DFT results

Formula; Space group; System; Theory; Remark; Result
Ti2Nb4CN5; P1; B substituting for N (site 1 of 5), 1 in 15; DFT-PBEsol; -; DOS within ~0.4 eV of EF 0.413 states/eV per atom
hcp Ru; -; -; r2SCAN+SOC; -; DOS within ~0.4 eV of EF 0.780 states/eV per atom
VNbO₄; No. 113; -; rSCAN; -; "DOS within ~0.4 eV of EF 0.195 states/eV per atom; spin polarization near the Fermi level 99.41 %; maximum local spin moment 1.797 μ_B"
LaAg3Zn2; P6/mmm; neutral Ag-on-Zn antisite, 36-atom cell; r2SCAN+SOC; -; DOS within ~0.4 eV of EF 0.544 states/eV per atom
D019 Fe₃Ga; -; Pd_Fe center, substituted fraction x = 1/18; DFT-PBEsol; -; "DOS within ~0.4 eV of EF 0.786 states/eV per atom; spin polarization near the Fermi level -15.99 %; total magnetic moment per cell 37.37 μ_B; maximum local spin moment 2.327 μ_B"
CaCu6As2; P4/mmm; neutral As-on-Cu antisite (12-fold site), 36-atom cell; optPBE-vdW; -; DOS within ~0.4 eV of EF 0.303 states/eV per atom
Hf2RuSi2; C2/m; -; HSE12s; -; DOS within ~0.4 eV of EF 0.330 states/eV per atom
Rh; Fm-3m; -; PBEsol+SOC; -; DOS within ~0.4 eV of EF 1.393 states/eV per atom
Zr4Ru3Rh; Amm2; -; r2SCAN+rVV10; -; DOS within ~0.4 eV of EF 0.550 states/eV per atom
TiMo3S4Se4; P3m1; -; DFT (LDA); -; DOS within ~0.4 eV of EF 0.155 states/eV per atom
PuNiC2; Amm2; S substituting for C, 25% S; PBEsol+SOC; doubtful: the average over energy may be far from the value at the Fermi level itself, and can even change the other way; DOS within ~0.4 eV of EF 1.308 states/eV per atom
La₂Y₄LiAg₅; No. 139; -; DFT-PBEsol; -; "DOS within ~0.4 eV of EF 0.943 states/eV per atom; mixing enthalpy with respect to P4/mmm LaY₂Ag₃ and P4/mmm LaY₂Li₃ -11.59 meV per atom"
GeSi₁₅; No. 146; Sb_Si center (site 5 of 7), substituted fraction x = 1/30; DFT-PBEsol; -; DOS within ~0.4 eV of EF 0.213 states/eV per atom
Sr₂AuGe₃; No. 69; Pb_Ge center (site 2 of 2), substituted fraction x = 1/12; DFT-HSE06; -; DOS within ~0.4 eV of EF 0.180 states/eV per atom
TaCuAl₆; No. 123; neutral V_Al center (next to 8 Al, 2 Cu and 2 Ta), calculated in a cell of 32 atoms; DFT-HSE06; -; DOS within ~0.4 eV of EF 0.390 states/eV per atom
HfCuAl₅; No. 123; -; r2SCAN+rVV10; -; DOS within ~0.4 eV of EF 0.407 states/eV per atom
UCu₂Si₂; No. 139; La_U center, substituted fraction x = 1/5; BEEF-vdW; -; "DOS within ~0.4 eV of EF 0.895 states/eV per atom; spin polarization near the Fermi level 68.34 %; total magnetic moment per cell 9.921 μ_B; maximum local spin moment 2.256 μ_B"
FeRhS₄; No. 14; -; DFT-HSE06; -; DOS within ~0.4 eV of EF 0.477 states/eV per atom
Sr₄RuFe₃O₁₂; No. 123; neutral V_Fe center (site 1 of 3), calculated in a cell of 40 atoms; DFT-PBEsol; doubtful: the cells may be in different spin or electronic states, so their differences needn't come from the stated change; "DOS within ~0.4 eV of EF 0.360 states/eV per atom; spin polarization near the Fermi level 29.74 %; total magnetic moment per cell 20.45 μ_B"
Ta₄Mo₃; No. 160; Nb_Mo center (next to 1 Mo and 7 Ta), substituted fraction x = 1/12; DFT-HSE06; -; DOS within ~0.4 eV of EF 0.757 states/eV per atom
Y₂TiPt₃Al₄; No. 115; neutral V_Al center (site 3 of 3), calculated in a cell of 30 atoms; r2SCAN+D3(BJ)-ATM; -; DOS within ~0.4 eV of EF 0.657 states/eV per atom
4H(a)-TaSe₂; -; Pt_Ta center (site 3 of 3), 25% Pt-doped; HSEsol; -; DOS within ~0.4 eV of EF 0.481 states/eV per atom
ZrWN; No. 129; neutral Nᵢ center, calculated in a cell of 24 atoms; r2SCAN+D3(BJ)-ATM; -; DOS within ~0.4 eV of EF 0.656 states/eV per atom
Ti₂In₅; No. 127; Mn_Ti center, substituted fraction x = 1/8; r2SCAN+rVV10; doubtful: the cells may be in different spin or electronic states, so their differences needn't come from the stated change; "DOS within ~0.4 eV of EF 0.485 states/eV per atom; total magnetic moment per cell 0.226 μ_B"